Computed values

| compound | theory | remark | log10 of the desorption rate constant in s⁻¹ at 200 °C | log10 of the desorption rate constant in s⁻¹ at 300 °C | log10 of the desorption rate constant in s⁻¹ at 400 °C |
|---|---|---|---|---|---|
| AlCp adsorbed on Al/Ru-terminated RuAl(110) | detailed balance with unit sticking on rev-vdW-DF2 | this method missed its lab check on binding energies; an adsorbate's ring lies on the surface, and has nearly left its metal | -13.7 | -8.2 | -4.4 |